Computed values

Cd6TeS3Se2 [Cm], (001) in-plane biaxial strain of +1% by r²SCAN (remark: doubtful) → hole mass (harmonic mean over directions) 0.369 m_e
SnPbSi2O8 [Pmmm] by DFT-LDA → hole mass (harmonic mean over directions) 1.387 m_e